An O atom (bonded to 2 In and 1 Ga; 2.62 Å from the defect) at interstitial H (charge -1; as H on metal; nearest metals In at 1.8 Å, Zn at 2.0 Å, In at 2.2 Å, In at 2.7 Å and Zn at 2.8 Å) in InGaZnO4 (amorphous) was studied in HSE06 on r2SCAN geometries (remark: such values missed their lab check; a learned potential made the glass; usually not the lowest form at this charge), where its quadrupole coupling C_Q of ¹⁷O equals 5.81 MHz.

Within HSE06 on r2SCAN geometries, an O atom (bonded to 4 Zn; 3.92 Å from the defect) at interstitial H (charge -1; as a hydroxyl; nearest metals Zn at 2.2 Å, Zn at 2.3 Å, Zn at 2.4 Å, Zn at 2.6 Å and In at 2.8 Å) in indium zinc oxide (amorphous, 1 In per 3 Zn) (remark: such values missed their lab check; a learned potential made the glass; it may ionize in a larger cell; metals trap two of the electrons, and in HSE06 such forms are almost never as stable as charge +1) is found to have a quadrupole coupling C_Q of ¹⁷O of -2.14 MHz.

An O atom (bonded to 3 Ga; 3.01 Å from the defect) at interstitial H (charge +1; as a hydroxyl; nearest metals Ga at 2.4 Å, Ga at 2.5 Å, Ga at 2.5 Å, Ga at 2.7 Å and Ga at 2.8 Å) in Ga2O3 (amorphous) was studied in r²SCAN (remark: such values missed their lab check; a learned potential made the glass), where its quadrupole coupling C_Q of ¹⁷O equals 4.42 MHz and its field-gradient asymmetry η equals 0.80.

An O atom (bonded to 2 In and 1 Ga; to 3 In and 1 Ga without the defect; 2.14 Å from the defect) at an O vacancy (charge +2; the missing O was bonded to 1 Ga and 3 Zn; nearest metals Ga at 2.1 Å, Zn at 2.2 Å, Zn at 2.3 Å, Zn at 2.7 Å and Zn at 3.2 Å) in amorphous oxide with a metal composition of In:Ga:Zn = 2:1:2 was studied in HSE06 on r2SCAN geometries (remark: such values missed their lab check; a learned potential made the glass; includes a lasting rearrangement of the glass; the sign means little, as η is near 1), where its quadrupole coupling C_Q of ¹⁷O equals -4.68 MHz.

An O atom (bonded to 3 In and 1 Ga; 3.96 Å from the defect) at interstitial H (charge +1; as a hydroxyl; nearest metals Ga at 2.6 Å, In at 2.6 Å, In at 2.6 Å, In at 3.0 Å and Zn at 3.2 Å) in amorphous oxide with a metal composition of In:Ga:Zn = 3:1:1 was studied in HSE06 on r2SCAN geometries (remark: such values missed their lab check; a learned potential made the glass; the sign means little, as η is near 1), where its quadrupole coupling C_Q of ¹⁷O equals -2.77 MHz.

An O atom (bonded to 3 Ga and 1 Zn; to 2 Ga and 1 Zn without the defect; 2.65 Å from the defect) at an O vacancy holding one H (charge +1; as H on metal; the missing O was bonded to 2 Ga and 1 Zn; nearest metals Ga at 1.8 Å, Zn at 2.0 Å, Ga at 2.5 Å, Zn at 3.1 Å and Ga at 3.3 Å) in amorphous Ga-Zn oxide (Ga:Zn = 2:1) was studied in HSE06 on r2SCAN geometries (remark: such values missed their lab check; a learned potential made the glass), where its quadrupole coupling C_Q of ¹⁷O equals 3.18 MHz.

An O atom (bonded to 1 In and 3 Zn; 2.87 Å from the defect) at interstitial H (charge -1; as a hydroxyl; nearest metals Zn at 2.4 Å, Zn at 2.4 Å, Zn at 2.6 Å, Zn at 2.8 Å and Zn at 2.9 Å) in indium zinc oxide (amorphous, 1 In per 5 Zn) was studied in HSE06 on r2SCAN geometries (remark: such values missed their lab check; a learned potential made the glass; it may ionize in a larger cell; metals trap two of the electrons, and in HSE06 such forms are almost never as stable as charge +1; includes a lasting rearrangement of the glass), where its quadrupole coupling C_Q of ¹⁷O equals -2.47 MHz.

An O atom (bonded to 1 In, 1 Ga and 1 Zn; 3.91 Å from the defect) at an O vacancy (charge 0; the missing O was bonded to 2 In and 1 Ga; nearest metals Ga at 1.5 Å, In at 1.8 Å, Zn at 3.2 Å, In at 3.3 Å and Zn at 3.4 Å) in amorphous oxide with a metal composition of In:Ga:Zn = 5:1:6 was studied in LAK on r2SCAN geometries (remark: such values missed their lab check; a learned potential made the glass; includes a lasting rearrangement of the glass), where its quadrupole coupling C_Q of ¹⁷O equals -4.67 MHz.

Within HSE06 on r2SCAN geometries, an O atom (bonded to 3 In and 1 Zn; 2.16 Å from the defect) at interstitial H (charge +1; as a hydroxyl; nearest metals Zn at 2.3 Å, Zn at 2.5 Å, Zn at 2.5 Å, In at 2.6 Å and In at 2.7 Å) in amorphous oxide with a metal composition of In:Ga:Zn = 3:1:2 (remark: such values missed their lab check; a learned potential made the glass; the sign means little, as η is near 1) is found to have a quadrupole coupling C_Q of ¹⁷O of -2.84 MHz.

Within HSE06 on r2SCAN geometries, an O atom (bonded to 4 In; 3.72 Å from the defect) at interstitial H (charge -1; as H on metal; nearest metals In at 1.9 Å, In at 2.0 Å, Ga at 2.8 Å, Ga at 3.0 Å and In at 3.1 Å) in amorphous oxide with a metal composition of In:Ga:Zn = 10:1:1 (remark: such values missed their lab check; a learned potential made the glass; usually not the lowest form at this charge) is found to have a quadrupole coupling C_Q of ¹⁷O of -3.19 MHz.

Within HSE06 on r2SCAN geometries, an O atom (bonded to 3 In; 3.21 Å from the defect) at an O vacancy holding one H (charge -1; as H on metal; the missing O was bonded to 3 In; nearest metals In at 1.4 Å, In at 1.9 Å, In at 2.3 Å, In at 3.1 Å and In at 3.8 Å) in In2O3 (amorphous) (remark: such values missed their lab check; a learned potential made the glass; metals trap two of the electrons, and in HSE06 such forms are almost never as stable as charge +1) is found to have a quadrupole coupling C_Q of ¹⁷O of 4.92 MHz.

Within HSE06 on r2SCAN geometries, an O atom (bonded to 1 In and 2 Ga; 2.90 Å from the defect) at an O vacancy holding one H (charge +1; as H on metal; the missing O was bonded to 2 In, 1 Ga and 1 Zn; nearest metals Ga at 2.0 Å, In at 2.3 Å, In at 2.5 Å, Zn at 2.5 Å and In at 3.4 Å) in amorphous In-Ga-Zn oxide (In:Ga:Zn = 5:1:3) (remark: such values missed their lab check; a learned potential made the glass) is found to have a quadrupole coupling C_Q of ¹⁷O of 5.71 MHz.

Within HSE06 on r2SCAN geometries, an O atom (neighbours Ga at 1.80 Å (which has 4 O), Ga at 1.83 Å (4 O), Ga at 2.34 Å (5 O); 2.99 Å from the defect) at an O vacancy (charge +2; the missing O was bonded to 1 Ga and 2 Zn; nearest metals Zn at 2.4 Å, Zn at 2.6 Å, Ga at 2.8 Å, Ga at 3.4 Å and Ga at 3.4 Å) in amorphous oxide with a metal composition of In:Ga:Zn = 1:3:2 (remark: such values missed their lab check; a learned potential made the glass; the sign means little, as η is near 1) is found to have a quadrupole coupling C_Q of ¹⁷O of -5.73 MHz and a field-gradient asymmetry η of 0.93.

An O atom (bonded to 3 In at 2.05 to 2.12 Å) in indium zinc oxide (amorphous, 5 In per 1 Zn) (pristine structure from quench run 1) was studied in r2SCAN with semicore states (remark: such values missed their lab check; a learned potential made the glass), where its quadrupole coupling C_Q of ¹⁷O equals 3.30 MHz.

Within HSE06 on r2SCAN geometries, an O atom (bonded to 2 In and 1 Ga; 3.88 Å from the defect) at an O vacancy (charge +2; the missing O was bonded to 2 In and 1 Ga; nearest metals In at 2.4 Å, In at 2.5 Å, Ga at 3.0 Å, In at 3.2 Å and Ga at 3.4 Å) in indium gallium oxide (amorphous, 3 In per 1 Ga) (remark: such values missed their lab check; a learned potential made the glass) is found to have a quadrupole coupling C_Q of ¹⁷O of 4.92 MHz.

An O atom (bonded to 3 Ga at 1.82 to 2.04 Å) in indium gallium oxide (amorphous, 1 In per 5 Ga) (pristine structure from quench run 1) was studied in r2SCAN with semicore states (remark: such values missed their lab check; a learned potential made the glass), where its quadrupole coupling C_Q of ¹⁷O equals 5.77 MHz.

Within LAK on r2SCAN geometries, an O atom (bonded to 3 Ga; 2.97 Å from the defect) at interstitial H (charge +1; as a hydroxyl; nearest metals Ga at 2.4 Å, Ga at 2.6 Å, In at 2.6 Å, Ga at 2.8 Å and Ga at 2.9 Å) in amorphous oxide with a metal composition of In:Ga:Zn = 1:4:1 (remark: such values missed their lab check; a learned potential made the glass; includes a lasting rearrangement of the glass) is found to have a quadrupole coupling C_Q of ¹⁷O of 4.52 MHz.

An O atom (bonded to 2 Ga and 2 Zn; 3.11 Å from the defect) at interstitial H (charge -1; as a hydroxyl; nearest metals Ga at 2.3 Å, Zn at 2.3 Å, Zn at 2.4 Å, Zn at 2.6 Å and Zn at 2.7 Å) in gallium zinc oxide (amorphous, 1 Ga per 2 Zn) was studied in HSE06 on r2SCAN geometries (remark: such values missed their lab check; a learned potential made the glass; metals trap two of the electrons, and in HSE06 such forms are almost never as stable as charge +1; includes a lasting rearrangement of the glass; the sign means little, as η is near 1), where its quadrupole coupling C_Q of ¹⁷O equals 3.77 MHz.

An O atom (bonded to 1 In and 3 Zn; 2.92 Å from the defect) at an O vacancy holding one H (charge -1; as H on metal; the missing O was bonded to 2 In and 2 Zn; nearest metals In at 1.7 Å, Zn at 1.9 Å, Zn at 2.0 Å, Zn at 2.6 Å and Zn at 3.3 Å) in amorphous oxide with a metal composition of In:Ga:Zn = 1:1:2 was studied in LAK on r2SCAN geometries (remark: such values missed their lab check; a learned potential made the glass; it may ionize in a larger cell; metals trap two of the electrons, and in HSE06 such forms are almost never as stable as charge +1; includes a lasting rearrangement of the glass), where its quadrupole coupling C_Q of ¹⁷O equals 1.19 MHz.

An O atom (bonded to 4 Zn; 3.54 Å from the defect) at an O vacancy holding one H (charge +1; as H on metal; the missing O was bonded to 2 In and 2 Zn; nearest metals Zn at 1.9 Å, In at 2.1 Å, In at 2.3 Å, Zn at 2.9 Å and Zn at 3.5 Å) in indium zinc oxide (amorphous, 1 In per 2 Zn) was studied in r²SCAN (remark: such values missed their lab check; a learned potential made the glass; the sign means little, as η is near 1), where its quadrupole coupling C_Q of ¹⁷O equals -0.84 MHz and its field-gradient asymmetry η equals 0.91.

An O atom (bonded to 2 In and 1 Ga; to 2 In and 2 Ga without the defect; 3.03 Å from the defect) at an O vacancy holding one H (charge +1; as H on metal; the missing O was bonded to 1 In, 1 Ga and 1 Zn; nearest metals Ga at 2.0 Å, Zn at 2.0 Å, In at 2.2 Å, In at 3.2 Å and In at 3.3 Å) in amorphous oxide with a metal composition of In:Ga:Zn = 4:2:3 was studied in LAK on r2SCAN geometries (remark: such values missed their lab check; a learned potential made the glass; includes a lasting rearrangement of the glass), where its quadrupole coupling C_Q of ¹⁷O equals 4.35 MHz.